Simulation summary

| compound | system | method | remark | result |
|---|---|---|---|---|
| a free-standing (010) film of 6 cation layers cut from polar orthorhombic (Pca21) Hf0.5Zr0.5O2 | polar axis c, Hf and Zr in alternate planes, with 2 × (O replaced by NH) on each face per 27 Å² cell | r2SCAN on r2SCAN+rVV10 geometries | not checked against measurements; the bare film is only metastable | ΔE per O → NH substitution vs. the bare slab (NH3 in, H2O out, negative if favorable) 0.936 eV |
| a free-standing (001) film of 6 cation layers cut from antipolar orthorhombic (Pbca) ZrO2 | indexed on a 10.1 × 5.3 × 5.1 Å cell, with 2 H2O taken up on each face per 53 Å² cell | LDA on r2SCAN+rVV10 geometries | the same calculation in r2SCAN+rVV10 missed its lab check; the bare film is only metastable | ΔE per adsorbed H2O with respect to the clean film (negative when adsorption is favored) -2.416 eV |